crystal, symmetry, method, remark, highest zone-center phonon [cm⁻¹]
Au1 Cu7, "Fm3̄m, no. 225", GGA-PBEsol, without LO-TO splitting, 261